Calculated properties

Compound & Space group & Theory & ΔHf [eV atom⁻¹] \\
\hline
Sr2YCu3O6 & P4/mmm, no. 123 & DFT-r2SCAN & -2.1 \\
Ta3ZnN & Cmcm & DFT-r2SCAN & -0.6 \\